Computed values

Q: What does DFT (r2SCAN) give for FeMn₃Si₆ in #27 (remark: the magnetic order is undecided)?
A: The net magnetic moment is 0.00 μB per atom.

Task: estimate the r2SCAN+rVV10 result for PbSe₃Sn in #62.
Answer: net magnetic moment 0.00 μB per atom